DFT results

Crystal  Case  Method  Remark  C_Q(¹⁷O) [MHz]
am-InGaZnO$_{4}$  O atom (bonded to 1 Ga and 2 Zn; 3.43 Å from the defect) at an O vacancy (charge 0; the missing O was bonded to 1 Ga and 2 Zn; nearest metals Zn at 1.8 Å, Zn at 2.4 Å, Ga at 3.5 Å, Zn at 3.6 Å and Zn at 3.6 Å)  LAK on r2SCAN geometries  such values missed their lab check; a learned potential made the glass; it may ionize in a larger cell; includes a lasting rearrangement of the glass  4.08